Simulation summary

Rb2NbCl6 (Fm-3m, #225), I_Cl center, 1/24 substitution by MS-B86bl → D(E) averaged from about 0.4 eV below to about 0.4 eV above E_F 0.816 states/eV per atom
Hf2TiInC (P2/m), Sc substituting for Hf, 1 in 12 by HSEsol → D(E) averaged from about 0.4 eV below to about 0.4 eV above E_F 0.470 states/eV per atom
Nb2Sn2S7Se (P3m1, #156), v_S[0] center (site 6 of 7), supercell of 36 atoms by HSE06+D3(BJ) → D(E) averaged from about 0.4 eV below to about 0.4 eV above E_F 0.241 states/eV per atom
Ag9ZnIn2 (P4/mmm, #123) by HSE06 → D(E) averaged from about 0.4 eV below to about 0.4 eV above E_F 0.254 states/eV per atom
Y2Ru2BSi2 (C2/m, #12) by BEEF-vdW → D(E) averaged from about 0.4 eV below to about 0.4 eV above E_F 0.440 states/eV per atom
Ti5CuSb2 (I4/mcm) by HSE06 → D(E) averaged from about 0.4 eV below to about 0.4 eV above E_F 0.668 states/eV per atom
Cu12AlAg3 (Immm, #71) by PBEsol (remark: doubtful: it relaxed to a cell whose proportions differ from the given one's by over 8%) → D(E) averaged from about 0.4 eV below to about 0.4 eV above E_F 0.301 states/eV per atom, mixing enthalpy with respect to Immm Cu3Al and Immm Cu3Ag -1.535 meV/atom
BaCuZnAl (R3m, #160) by r2SCAN+SOC → D(E) averaged from about 0.4 eV below to about 0.4 eV above E_F 0.521 states/eV per atom
Ba2Au3CuAs4 (C222, #21), Cd_Au center (5-fold site), 1/9 substitution by vdW-DF-cx → D(E) averaged from about 0.4 eV below to about 0.4 eV above E_F 0.354 states/eV per atom
LuIrAl (P-62m, #189) by HISS → D(E) averaged from about 0.4 eV below to about 0.4 eV above E_F 0.445 states/eV per atom
Ta2Se (P4/nmm) by r2SCAN+D3(BJ) → D(E) averaged from about 0.4 eV below to about 0.4 eV above E_F 0.561 states/eV per atom
Mg19AlPd8Cu4 (Cm, #8) by r2SCAN → D(E) averaged from about 0.4 eV below to about 0.4 eV above E_F 0.319 states/eV per atom
Au5Ag (P-6m2) by WC → D(E) averaged from about 0.4 eV below to about 0.4 eV above E_F 0.269 states/eV per atom
Ti2NbB4 (Immm) by optB88-vdW → D(E) averaged from about 0.4 eV below to about 0.4 eV above E_F 0.334 states/eV per atom
Ca3Pd2As4 (C2/m, #12), v_Ca[0] center (site 1 of 2), supercell of 36 atoms by HSE06 (remark: doubtful) → D(E) averaged from about 0.4 eV below to about 0.4 eV above E_F 0.325 states/eV per atom
L10 titanium aluminide, Cu_Al center, 1/16 substitution by r2SCAN → D(E) averaged from about 0.4 eV below to about 0.4 eV above E_F 0.838 states/eV per atom
SrNi2Al9 (P6/mmm, #191), v_Ni[0] center, supercell of 24 atoms by r2SCAN → D(E) averaged from about 0.4 eV below to about 0.4 eV above E_F 0.308 states/eV per atom
CaNi5In (C2/m, #12), Ag_Ni center (6-fold site), 1/30 substitution by PBEsol → D(E) averaged from about 0.4 eV below to about 0.4 eV above E_F 1.024 states/eV per atom, spin polarization ratio near the Fermi energy -17.36 %, total magnetization of the cell 4.782 μB, maximum local spin moment 0.299 μB
Au8CuSn2 (Immm, #71), Cu_Au[0] center (12-fold site), supercell of 33 atoms by r2SCAN → D(E) averaged from about 0.4 eV below to about 0.4 eV above E_F 0.289 states/eV per atom
Y6Se2S3 (C2/m, #12), Hf_Y center (next to 6 S), 1/18 substitution by PBEsol → D(E) averaged from about 0.4 eV below to about 0.4 eV above E_F 0.611 states/eV per atom
Nb2NiSi2 (Immm, #71), Ni_Nb[0] center, supercell of 35 atoms by r2SCAN+rVV10 → D(E) averaged from about 0.4 eV below to about 0.4 eV above E_F 0.387 states/eV per atom
La2Pd4GeAs3 (C222, #21), P_As center (5-fold site), 1/9 substitution by rev-vdW-DF2 → D(E) averaged from about 0.4 eV below to about 0.4 eV above E_F 0.415 states/eV per atom
Ta4MoW3N4 (I4mm, #107) by WC → D(E) averaged from about 0.4 eV below to about 0.4 eV above E_F 0.234 states/eV per atom
MnPdCo5Ni (Amm2, #38) by r2SCAN → D(E) averaged from about 0.4 eV below to about 0.4 eV above E_F 0.776 states/eV per atom, spin polarization ratio near the Fermi energy -64.37 %, maximum local spin moment 3.604 μB, mixing enthalpy with respect to P-6m2 MnPdNi6 and P-6m2 MnPdCo6 -4.583 meV/atom